Simulation summary

r²SCAN + T-matrix and Boltzmann transport run on 3C-SiC (F-43m), interstitial Co, charge -1, no free-carrier scattering, 1e20 defects/cm³ (remark: this method missed its lab check on dopants that give free carriers; the defect's scattering is probably a little low; may not be converged in the phonon mesh) finished: reduction in lattice thermal conductivity at 300 K = 54 %, added lattice thermal resistivity Δ(1/κL) at 300 K = 2.3 m K/kW